InGaAlAs3 (space group P3m1), (11-20) surface, 8.3 Å film by rVV10 → electron affinity 4.04 eV
low quartz (SiO2), (0001) slab, 5.5 Å thick by PW91 → electron affinity 4.77 eV; vs experiment: SiO2 (phase not stated): electron affinity 0.9 eV
ordered Ga0.2Al0.8As (space group Imm2, No. 44), (100) slab, 4.1 Å thick by PBE (remark: doubtful: the k-points may have missed a band edge, or a crossing of bands) → electron affinity 3.65 eV
vacancy-ordered double perovskite Cs2HfCl6, (111) slab, 5.9 Å thick by HSE06@PBE → electron affinity 1.90 eV
In2AlAs2Sb (space group Imm2, No. 44), (010) slab, 8.6 Å thick by rSCAN → electron affinity 4.02 eV
ordered Hf0.25Zr0.75S2 (space group P-3m1, No. 164), free-standing 2D crystal, 2-layer slab by optB88-vdW → electron affinity 5.44 eV
Ga2AlPAs2 (space group P3m1, No. 156), (11-20) slab, 8.0 Å thick by PBE+D3(BJ) → electron affinity 3.93 eV
LaAgO2 (space group R-3m, No. 166), (11-20) slab, 5.7 Å thick by PBE+D3(BJ) → electron affinity 1.65 eV
ordered In0.5Ga0.5Se (space group R3m, No. 160), free-standing 2D crystal, 3-layer slab by PBE+D3(BJ) (remark: doubtful) → electron affinity 4.92 eV
Na3AsSe4 (space group P-421c), (100) surface, 14.8 Å film by PBE → electron affinity 4.74 eV
SnO, free-standing 2D crystal by PBEsol → electron affinity 2.46 eV
CsCl-type RbBr, (110) slab, 11.5 Å thick by PBE+D4 → electron affinity 1.48 eV
PbZnSSe (space group P3m1, No. 156), (11-20) slab, 5.9 Å thick by PBEsol (remark: doubtful: the cells may differ in a second way, such as a distortion that only some of them made, so their differences needn't come from the stated change) → electron affinity 3.57 eV
ordered In0.5Ga0.5N (space group P3m1, No. 156), (11-20) slab, 6.7 Å thick by HSE06@PBE → electron affinity 4.37 eV
ordered InSe0.5S0.5 (space group R3m, No. 160), free-standing 2D crystal, 1-layer-thick film by PBE+rVV10L (remark: doubtful) → electron affinity 4.37 eV
InGaAl2N4 (space group P3m1, No. 156), (11-20) slab, 8.1 Å thick by PBE → electron affinity 4.09 eV